| Crystal | Space group | System | Method | Remark | Result |
|---|---|---|---|---|---|
| NH adsorbed on bare Cu(111) | - | coverage 1.14 per nm², intact | r²SCAN+rVV10 | - | E_def(surface) 0.15 eV; adsorbate distortion energy 0.02 eV; interaction energy between the distorted adsorbate and distorted surface -4.01 eV; dispersion component of the adsorption energy from the nonlocal correlation functional -0.13 eV; change in zero-point energy upon adsorption 0.18 eV; largest harmonic wavenumber of the adsorbed species 3507 1/cm |
| HCOO overlayer on Ni(111) | - | slab area 0.85 × 10⁻¹⁴ cm² per cell | optB88-vdW//rev-vdW-DF2 | not checked against measurements; a forced packing, past saturation | coverage-dependent average formation energy per adsorbate, θ = 10.6 nm⁻², relative to H2O, CH4 and H2 in the gas phase 1.75 eV |
| Si(100)-(2×1), with one OH and one H on each dimer, and every OH on the same side of the row | - | reaction O-H* + Ru(EtCp)2 → O-Ru(EtCp)* + EtCpH (Ru(EtCp)2 = bis(ethylcyclopentadienyl)ruthenium) at a full inhibitor layer of (dimethylamino)trimethylsilane (bound by SiMe3(NMe2) + H* → SiC3H9* + C2H7N; 3.4 per nm²), less one molecule per cell,, 1.18 nm² cell | HSE06-D3(BJ)//r²SCAN+rVV10 | not checked against measurements; the separated products may be too high | reaction energy from the separated reactants to the separated products 2.11 eV |
| amorphous In-Zn-O with In:Zn = 1:3 | - | O atom (bonded to 1 In and 3 Zn; 2.93 Å from the defect) at an O vacancy (charge 0; the missing O was bonded to 1 In and 3 Zn; nearest metals Zn at 1.7 Å, In at 1.9 Å, Zn at 2.1 Å, Zn at 2.4 Å and Zn at 3.2 Å) | HSE06 on r²SCAN geometries | such values missed their lab check; a learned potential made the glass; it may ionize in a larger cell | ¹⁷O quadrupole coupling C_Q (eQV_zz/h) 2.04 MHz |
| amorphous HfO2 with 6.7 OH per nm² | - | reaction O-[C3H9Si]* + MoCl5 → O-MoCl4* + [C3H9Si]Cl at a full inhibitor layer of (dimethylamino)trimethylsilane (bound by SiMe3(NMe2) + H* → SiC3H9* + C2H7N; 2.5 per nm²), 1.19 nm² cell | HSE06-D3(BJ)//r²SCAN+rVV10 | not checked against measurements; one patch of a glass that a learned potential made; other bonds change too | reaction energy from the separated reactants to the adsorbed products -1.88 eV; reaction energy from the separated reactants to the separated products -1.24 eV |
| amorphous Al2O3 with 7.2 OH per nm² | - | C atom (in a molecule with no bond to the surface; bonded to H and 2 C; one of 2 alike) of intact adsorbed thiophene, coverage 0.90 per nm² | r²SCAN ΔSCF on r²SCAN+rVV10 geometries | its lab check passed, but had no case like this; one small patch, and a learned potential made the glass; the surface is metastable, as it has a lower form; a bond of the surface opens | C 1s BE (vs. E_vac of the adsorbate-free surface, one-point calibration to experiment) 289.60 eV |
| thiophene adsorbed on Mo(110), with half a layer of O in threefold hollows (2×1) | - | not dissociated, surface concentration 0.89E14 cm-2 | r²SCAN+rVV10 | not checked against measurements | adsorption energy (negative if bound) -0.86 eV |
| Si27C18O45H54 model of organosilicate glass (SiCOH) with a methyl-to-silicon ratio of 2:3 | - | one triplet O2 molecule, at rest in the deepest energy well of a single cell, centered 2.67 Å from the closest atom of the undisturbed matrix, with a closest contact of 2.61 Å between O and H | r²SCAN+rVV10 | the glass is a bond-switching model; the search can miss sites where the gas takes an electron or reacts | highest harmonic vibrational wavenumber of the guest in the rigid glass 1630 1/cm; 2nd highest harmonic frequency of the guest (host atoms fixed) 100 1/cm; rigid-host harmonic frequency ω of guest mode 3 (in descending order of frequency) 90 1/cm; 4th highest harmonic vibrational wavenumber of the guest in the rigid glass 80 1/cm; 5th highest harmonic vibrational wavenumber of the guest in the rigid glass 60 1/cm; 6th highest harmonic vibrational wavenumber of the guest in the rigid glass 40 1/cm |
| reaction SiC* → C* + Si* on Si-terminated Mo3Si(110) | - | - | harmonic transition-state theory on r²SCAN+rVV10//rev-vdW-DF2 | the same calculation in rev-vdW-DF2 missed its lab check on barriers | log10 k_f(200 °C) in s⁻¹ 2.9; log10 k_f(300 °C) in s⁻¹ 4.6; log10 k_f(400 °C) in s⁻¹ 5.9; log10 of the site-normalized backward rate constant in s⁻¹ at unit coverages, 300 °C 8.4 |
| amorphous In-Ga-Zn oxide (In:Ga:Zn = 1:3:6) | - | Zn atom (bonded to 3 O and 1 H; to 4 O without the defect; 1.82 Å from the defect) at an O vacancy holding one H (charge +1; as H on metal; the missing O was bonded to 1 In, 2 Ga and 1 Zn; nearest metals Ga at 1.8 Å, Zn at 1.9 Å, In at 2.6 Å, Ga at 2.9 Å and Ga at 3.3 Å) | HSE06 on r²SCAN geometries | such values missed their lab check; a learned potential made the glass; includes a lasting rearrangement of the glass | ⁶⁷Zn quadrupolar coupling constant C_Q 23.3 MHz |
| one Cl atom filling a single Ru vacancy 4.3 Å beneath the Al-terminated (100) facet of RuAl | - | - | r²SCAN+rVV10 on rescaled rev-vdW-DF2 geometries | the same calculation in rev-vdW-DF2 missed its lab check on pure metals | Cl_Ru defect formation energy with chemical potentials fixed by gas-phase HCl minus ½ H2 for Cl and the elemental solid for Ru 3.62 eV |
| low-density amorphous InGaZnO4 (4.75 g/cm³) | - | In atom (bonded to 5 O at 2.09 to 2.13 Å), defect-free, melt-quenched sample 3 | HSE06 on r²SCAN geometries | such values missed their lab check, which had only other elements; a learned potential made the glass | ¹¹⁵In nuclear quadrupole coupling constant (C_Q) 188 MHz |
| Si vacancy with added 2 H near the interface of SiO2 on 4H-SiC(11-20) | - | 2.3 Å from interface 1, 4H-SiC side | HISS | one site in one model; the same calculation in HSE06 missed its lab check | -1/-2 CTL referenced to the 4H-SiC VBM 2.80 eV |
| In2O3 in the amorphous phase | - | O atom (bonded to 4 In; 3.63 Å from the defect) at an O vacancy holding two H (charge +2; as one H on metal and a hydroxyl; the missing O was bonded to 4 In; nearest metals In at 2.1 Å, In at 2.5 Å, In at 2.8 Å, In at 2.9 Å and In at 3.5 Å) | r²SCAN | not checked against measurements; a learned potential made the glass; without the cell's charged background, about 0.2 eV higher per unit of positive charge; with the core hole its sign may differ | O 1s XPS binding energy shift (initial-state approximation) referenced to the mean of all O sites in the defect-free film 0.08 eV; initial-state chemical shift of the O 1s XPS binding energy from the same atom's defect-free value 0.07 eV |
| alpha-quartz SiO2 | P3221 | Cr on Si's site, charge -1, spin 3/2, about C2 symmetry, nucleus: O with 2 Si at 1.61 to 1.62 Å, 3.76 Å from the atom with the most spin, mean of 2 alike | DD-PBE0 on HSE06 geometries | - | ¹⁷O isotropic hyperfine coupling constant -0.26 MHz; ¹⁷O anisotropic hfi parameter (A∥ − a)/2 -0.20 MHz; ¹⁷O C_Q -5.48 MHz; ∫(ρ↑ − ρ↓) dV over the atom's Voronoi cell 0.000 electrons |
| amorphous Ga2O3 | - | O atom (bonded to 3 Ga; 3.29 Å from the defect) (the higher in coupling of 2 such) at interstitial H (charge -1; as a hydroxyl; nearest metals Ga at 2.2 Å, Ga at 2.7 Å, Ga at 3.0 Å, Ga at 3.2 Å and Ga at 3.3 Å) | HSE06 on r²SCAN geometries | such values missed their lab check; a learned potential made the glass; metals trap two of the electrons, and in HSE06 such forms are almost never as stable as charge +1; includes a lasting rearrangement of the glass | ¹⁷O quadrupole coupling C_Q (eQV_zz/h) 6.82 MHz |